MACE-MPA-0 (machine-learned potential) predicts that Au2Cu2InSn in I4mm has a ΔH$_f$ of -0.10 eV atom⁻¹.

MACE-MPA-0 (machine-learned potential) gives the bismuth antimonide BiSb in P2$_1$/m an arithmetic mean of the Voigt and Reuss shear moduli of 10.52 GPa and an aggregate Young's modulus Y (VRH) of 28.34 GPa.